Simulation summary

Hf4Pd15Au (P4/mmm)
functional: r2SCAN
CIELAB lightness L*: 82
redness (a*): -4
b* (CIELAB color): -2
CIELAB chroma C*: 4